Simulation summary

Ga2AlBN4 (P-6m2) was studied in PBEsol, where its calculated direct band gap equals 1.435 eV.